PaSrF6 (Fm-3m) was studied in r2SCAN, where its mean Bader charge (Sr) equals 1.76 e, its mean Bader charge (Pa) equals 2.92 e and its mean Bader charge (F) equals -0.78 e. Within r2SCAN, GaZnAg2 (P4/mmm) is found to have a mean Bader charge (Ag) of -0.26 e, a mean Bader charge (Zn) of 0.34 e and a mean Bader charge (Ga) of 0.19 e. C12H8CdN10S2 (Aea2) was studied in r²SCAN+rVV10, where its mean Bader charge (Cd) equals 1.36 e, its mean Bader charge (C) equals 0.71 e, its mean Bader charge (N) equals -1.14 e, its mean Bader charge (H) equals 0.15 e and its mean Bader charge (S) equals 0.19 e. SrBi2Ta2O9 (I4/mmm) was studied in r2SCAN, where its mean Bader charge (Sr) equals 1.64 e, its mean Bader charge (Bi) equals 1.99 e, its mean Bader charge (Ta) equals 3.02 e and its mean Bader charge (O) equals -1.30 e.